Simulation summary

ScAgGa, (100) film, about 9 Å thick ({11-20} on the underlying hexagonal axes), with Au for the outermost Ag
functional: HSE03
density of states within about 0.2 eV of the Fermi level: 0.533 states/eV per atom

LiBaP(112̄0) surface (P6₃/mmc), 9.0 Å thin film
functional: HSE06
calculated band gap: 1.41 eV

YTlSeTe (P6̄m2)
functional: DD-RSH-CAM
calculated widest gap near the Fermi level: 1.607 eV
calculated gap between filled and empty levels: 1.607 eV

Cu₂GeSeTe₂ (Cmc2₁), neutral point defect V_Se, 36-atom supercell
functional: PBEsol
remark: doubtful: it relaxed to a cell whose proportions differ from the given one's by over 8%
density of states within about 0.4 eV of the Fermi level: 0.338 states/eV per atom

Ga₂GeTe (I4̄2d)
functional: vdW-DF-C09
energy of formation: -0.17 eV/atom

Sr4ZnIn (P4/mmm)
functional: SevenNet-0 (machine-learned potential)
energy of formation: -0.24 eV/atom

TiSe (P-6m2), (11-20) surface, 6.7 Å film
functional: r2SCAN
remark: doubtful: the gap is so narrow that the bands may be crossed or inverted
calculated band gap: 0.06 eV

Co3Pt4Cu (P4/mmm), (110) surface, 7.6 Å film
functional: HSE06
remark: doubtful: the cells may be in different spin or electronic states, so their differences needn't come from the stated change
work function: 4.82 eV